We ran r2SCAN on S on O's site next to a vacancy of O in monoclinic HfO2 (P21/c) (charge 0, on the O site with 3 Hf at 2.04 to 2.14 Å, atom: S with 5 Hf at 2.36 to 3.21 Å and 7 O at 2.68 to 2.96 Å, part of the defect) and found that its ground-state Bader charge of S is -1.18 e.